Simulation summary

[r2SCAN, against HSE06's band edges] normal spinel magnesium aluminate, Ag_i defect: depth of the donor charge transition level from the CBM = 0.76 eV, acceptor level position above E_v = 6.42 eV, distance of the deepest charge transition level from the closer band edge = 1.71 eV
[r2SCAN, against HSE06's band edges] Sr2P7I in P213, interstitial H: depth of the donor charge transition level from the CBM = 1.16 eV, acceptor level position above E_v = 1.66 eV, distance of the deepest charge transition level from the closer band edge = 1.16 eV